1. La3Pt4Cu4 (space group Immm, #71), (011)-oriented surface: r2SCAN (remark: on (011), nearest to La and Pt) energy of CH4's fragments side by side in r2SCAN 0.35 eV
2. HfTaN2 (space group R-3m, #166), (10-14)-oriented surface: r2SCAN (remark: on (10−14), nearest to N and Ta) energy of CH4's fragments side by side in r2SCAN 0.74 eV
3. ThCoGe2 (space group Cmcm, #63), (131)-oriented surface: r2SCAN (remark: on (131), nearest to Co and Th) energy of CH4's fragments side by side in r2SCAN 0.79 eV
4. YCuPb (space group F-43m, #216), (100)-oriented surface: r2SCAN (remark: on (100), nearest to Cu) energy of CH4's fragments side by side in r2SCAN -0.35 eV
5. EuCuP (space group P63/mmc), (0001) surface: r2SCAN energy of CH4's fragments side by side in r2SCAN 0.63 eV, adsorption energy of whole CH4 in r2SCAN -0.19 eV
6. YIrGe2 (space group Immm, #71), (001)-oriented surface: r2SCAN (remark: on (001), nearest to Ge and Y) energy of CH4's fragments side by side in r2SCAN 0.24 eV
7. NdNi2Sb2 (space group P4/nmm, #129), (100)-oriented surface: r2SCAN (remark: on (100), nearest to Ni) energy of CH4's fragments side by side in r2SCAN 0.47 eV
8. TbNi2As2 (space group Pnma), (001) surface: r2SCAN (remark: on (001), nearest to Ni and Tb) energy of CH4's fragments side by side in r2SCAN 0.54 eV